Simulation summary

ordered In0.25Ga0.75N (Pmm2, No. 25), at 8 gigapascals; PBEsol on HSE06 bands with spin–orbit coupling; directionally averaged electron mobility at 300 K 1718 cm² V⁻¹ s⁻¹
InAl2PAs2 (I-4m2, No. 119), -3% uniaxial deformation along [110]; LDA; energy difference ΔE with respect to the unstrained lattice 4.427 meV per atom; σ (uniaxial, tension positive) -1.936 GPa
ordered BaTe0.75Se0.25 (Pm-3m, No. 221), in the Ba4PoTe3 lattice; HSE06; calculated Eg^dir 2.512 eV
Y2Ga (I4/mmm, No. 139); PBEsol; DOS near EF (about ±0.2 eV) 0.871 states/eV per atom; average Fermi velocity 2.693 10⁵ m/s; Hill shear modulus 34.32 GPa; Hill Young's modulus EH 85.89 GPa; c11 98.43 GPa; c12 23.57 GPa